Computed values

Within r²SCAN, BaSrZnTeO6 (Cm, monoclinic) (remark: doubtful: the cell and its end members may not have kept one structure) is found to have a ΔH_mix relative to Sr2ZnTeO6 (C2/m) and Ba2ZnTeO6 (C2/m) of 12.20 meV atom⁻¹.